CsRbTe in #129, +3% biaxial strain parallel to (001), zero out-of-plane strain by PBEsol+D3(BJ)-ATM (remark: without LO-TO splitting) → highest zone-center phonon 81 cm-1
Hf2TiS6 in P-3m1, -2% biaxial strain in the (0001) plane by rVV10 (remark: without LO-TO splitting) → highest zone-center phonon 346 cm-1
L12 ScRh3 by PET-OMAD-S (machine-learned potential) (remark: without LO-TO splitting) → highest zone-center phonon 254 cm-1
ZnO in #186 by DFT-r2SCAN (remark: without LO-TO splitting) → highest zone-center phonon 559 cm-1